When GaNb2Ti2C3 [P63/mmc] is calculated with r2SCAN, the interband imaginary permittivity ε″ at 0.5 eV is 37, the interband imaginary permittivity ε″ at 0.75 eV is 32, the interband imaginary permittivity ε″ at 1 eV is 40, the interband imaginary permittivity ε″ at 1.25 eV is 36, the interband imaginary permittivity ε″ at 1.5 eV is 31 and the interband imaginary permittivity ε″ at 2 eV is 29.

We ran r2SCAN on BiSnIn6 [P4/mmm] and found that its interband imaginary permittivity ε″ at 0.5 eV is 144, its interband imaginary permittivity ε″ at 0.75 eV is 103, its interband imaginary permittivity ε″ at 1 eV is 61, its interband imaginary permittivity ε″ at 1.25 eV is 47, its interband imaginary permittivity ε″ at 1.5 eV is 30 and its interband imaginary permittivity ε″ at 2 eV is 19.

We ran r2SCAN on Ca3Au7Si2 [P2/m] and found that its interband imaginary permittivity ε″ at 3 eV is 8.5 and its interband imaginary permittivity ε″ at 5 eV is 5.8.

We ran r2SCAN on Nb2CrB2 [P4/mbm] and found that its interband imaginary permittivity ε″ at 3 eV is 20 and its interband imaginary permittivity ε″ at 5 eV is 13.

When Al7Ag4Ba3 [C2/m] is calculated with r2SCAN, the interband imaginary permittivity ε″ at 0.5 eV is 52, the interband imaginary permittivity ε″ at 0.75 eV is 40, the interband imaginary permittivity ε″ at 1 eV is 40, the interband imaginary permittivity ε″ at 1.25 eV is 32, the interband imaginary permittivity ε″ at 1.5 eV is 24 and the interband imaginary permittivity ε″ at 2 eV is 20.

We ran r2SCAN on GaAgSr [C2/m] and found that its interband imaginary permittivity ε″ at 3 eV is 7.4 and its interband imaginary permittivity ε″ at 5 eV is 4.5.

When Ga5Ru2La [Immm] is calculated with r2SCAN, the interband imaginary permittivity ε″ at 3 eV is 10 and the interband imaginary permittivity ε″ at 5 eV is 9.2.

We ran r2SCAN on Re2P [Pnma] and found that its interband imaginary permittivity ε″ at 0.5 eV is 26, its interband imaginary permittivity ε″ at 0.75 eV is 17, its interband imaginary permittivity ε″ at 1 eV is 12, its interband imaginary permittivity ε″ at 1.25 eV is 14, its interband imaginary permittivity ε″ at 1.5 eV is 19 and its interband imaginary permittivity ε″ at 2 eV is 25.